one-layer-thick 2D WSe₂, one impact of a neutral 25 eV Ar atom, incidence along the surface normal, lateral distance 1.12 Å to an Se at the top and 1.16 Å to a W 1.7 Å below the top, slab temperature 0 K by PBEsol molecular dynamics (remark: not checked against measurements; one trajectory, not a mean) -> kinetic energy of the reflected argon atom 5.75 eV, energy ratio E1/E0 of the scattered Ar projectile 23.0 %
Si(100)-2×1 fully covered by Cl-Si-Si-Cl dimers, one impact of a neutral 50 eV Ar atom, incident at 55° from the normal, on a line that passes 0.91 Å from Cl 1.9 Å above the top and 1.65 Å from Si 1.2 Å below the top, slab at 0 K by RPBE molecular dynamics (remark: not checked against measurements; one trajectory, not a mean) -> kinetic energy of the reflected argon atom 3.51 eV, energy ratio E1/E0 of the scattered Ar projectile 7.0 %